First-principles data

Within r²SCAN+rVV10, the band of the Si-O stretch of O bonded to Hf and Si (mixed with the bend of OH bonded to Hf and Si; motion of the slab's own bonds; the lower in wavenumber of 2 such; one mode per cell) at the reacting site before the step O-H* + (O)2HfCl2* → (O)3HfCl* + HCl (earlier: HfCl4 binds at O-H and loses Cl as HCl, then the grafted group loses Cl as HCl to another O-H) on a-SiO2 terminated by OH at an areal density of 4.1 nm⁻² (cell area 1.5 nm²) (remark: not checked against measurements; one small patch, and a learned potential made the glass) is found to have an IR intensity per cell from the dynamic dipole normal to the surface of 13 km/mol.

Within PBEsol, the band of the bend of SiH bonded to Ge and two Si (2 modes per cell) at the reacting site after the step H* + H* → H2(g) (at two bonded surface atoms (Si-H and Ge-H)) on H-terminated Si(110) (cell area 1.3 nm²) (remark: not checked against measurements; the product may have lower forms) is found to have an IR intensity per cell from the dynamic dipole normal to the surface of 1.0 km/mol.